Formula & Symmetry & Case & Method & Remark & Result & experiment \\
\hline
La4Ni3O8 & I4/mmm & Pt substituting for Ni (site 1 of 2), 1 in 6 & r2SCAN & doubtful & spin polarisation near the Fermi level -18.17 % & - \\
Fe$_6$Co$_4$PtNi & P4mm & - & rSCAN & doubtful: it includes the strain energy of another functional's geometry & formation energy -0.18 eV/atom & - \\
CdSn2Te3 & I4/mmm & neutral Sn vacancy, 30-atom cell & r2SCAN & - & density of states within about 0.4 eV of the Fermi level 0.263 states/eV per atom & - \\
CdI2-type HfTe$_2$ & - & - & r2SCAN+D3(BJ) & - & lattice constant a 3.967 Å; lattice constant c 6.758 Å; density 7.820 g/cm³; mean distance to the nearest neighbour 2.878 Å; mean distance from Hf to its 6 nearest neighbours 2.878 Å & a = 3.95, c = 6.69 Å (1T) \\
Nb$_3$MoRu & Cmcm & (001) face, slab thickness = 9.0 Å & r2SCAN+SOC & - & density of states within about 0.2 eV of the Fermi level 0.758 states/eV per atom & - \\
ScAsSe & I4/mmm & $\mathrm{C_{i}}$ (q = 0) center, 30-atom cell, chemical potentials of the pure elements & r2SCAN & doubtful & formation energy 4.21 eV & - \\
CrAl & Pnma & $\mathrm{v_{Cr}}$ (q = 0) center (next to 10 Al and 4 Cr), supercell size: 32 atoms & mBEEF & doubtful: the moment doesn't fit the electron count, so bands are partly filled on this k-mesh & calculated gap between filled and empty levels 0.000 eV & - \\
TlIn4I5 & Immm & (100) surface, 7.2 Å film & r2SCAN & - & surface energy 0.17 J/m2 & - \\
Fr2HgF2Cl2 & I4/mmm & (100) surface, 9.9 Å film & r2SCAN & - & electron affinity 2.83 eV & - \\
NiFe & I4$_1$/amd & - & r2SCAN & - & lattice constant a 3.505 Å; lattice constant c 7.341 Å; density 8.436 g/cm³; mean distance to the nearest neighbour 2.478 Å; shortest distance between two atoms 2.478 Å & NiFe (tetrataenite, P4/mmm): density 8.275 g/cm³ (calculated from cell) \\
AuCuTeSe$_3$ & P2$_1$/m & - & HSE06 & - & calculated widest gap near the Fermi level 0.340 eV; calculated gap between filled and empty levels 0.340 eV & - \\
MnVSb2O8 & Cmmm & (010) surface, 9.8 Å film & PBEsol & - & surface energy 0.64 J/m2 & - \\
FePtCu$_2$ & P4mm & $\mathrm{v_{Pt}}$ (q = 0) center, supercell size: 32 atoms & PBEsol & - & mean outward shift of the defect site's first shell of neighbours -0.064 Å; largest shift of a host atom 0.081 Å & - \\
BaPdN & P4$_2$/mmc & $\mathrm{H_{i}}$ (q = 0) center, supercell size: 24 atoms & mBEEF & - & density of states within about 0.4 eV of the Fermi level 0.439 states/eV per atom & - \\
BaY$_4$In$_5$ & P4/mmm & (110) face, slab thickness = 10.7 Å & r2SCAN & - & mean distance to the nearest neighbour 3.250 Å; distance between the film's outermost nuclei 9.150 Å; shortest distance between two atoms 3.161 Å & - \\
BaI4 & P-1 & (100) surface, 5.7 Å film & r2SCAN+D3(BJ)-ATM & - & electron affinity 4.59 eV & - \\